{"compound": "Pd3MgIn2 intermetallic", "space_group": "P-3m1, No. 164", "method": "HSEsol", "remark": "doubtful: it includes the strain energy of another functional's geometry", "enthalpy of mixing ΔH_mix from the Pm-3m end members PdIn and PdMg [meV per atom]": -49.15}